Tl2Ta3NbO11 (space group C2/c, monoclinic) by r²SCAN => formation energy -2.69 eV/atom
YbNiSi2(001) surface (space group Cmcm, orthorhombic), non-spin-polarized by r²SCAN => surface energy 1.49 J/m2
MnFeSi2 (space group P21, monoclinic) by r²SCAN => formation energy -0.30 eV/atom
HoAlB4 (space group P6/mmm, hexagonal) by r²SCAN => formation energy -0.35 eV/atom